Computed values

LDA predicts that monoclinic WNbCN (space group Pm) has a density of states within about 0.2 eV of the Fermi level of 0.522 states/eV per atom.

GGA-PBE gives monoclinic Sn₃Si₅ (space group Pm) a bulk modulus of 61 GPa.